{"formula": "ordered Sc0.125Al0.875N", "sg": "#8", "case": "boron replacing aluminum, atomically ordered alloy, substitution at the 4b Wyckoff site, 4 neighbouring N atoms, average site–N distance 1.89 Å", "xc": "G₀W₀@r²SCAN + r²SCAN relaxation energies", "remark": "a charge may not be stable; the host's gap may be too narrow; a doubtful quasiparticle; not converged with the cell's size; not checked against measurements", "transition level above valence band (0/-1) [eV]": 5.81}